First-principles data

PBE+U run on Tl3Fe2Cl9 (space group P-3m1) finished: V/N = 26.9 Å³ per atom
HSE06 run on Li5ON (space group P3m1) finished: calculated electronic band gap = 2.99 eV
PBE run on CrVOF5 (space group P21) finished: ρ_calc = 3.43 g/cm3, ΔE vs. competing phases = 9 meV atom⁻¹, atomisation energy per atom = 4.98 eV atom⁻¹
r2SCAN+U run on Rb5Mn3F14 (space group I4/mmm) finished: ΔH_f = -2.96 eV atom⁻¹